| crystal | symmetry | case | functional | surface energy [J/m2] |
|---|---|---|---|---|
| (001) LaPdAl4 surface | Cmcm | top layer a half layer of Al, then Al and LaPdAl | r²SCAN | 1.38 |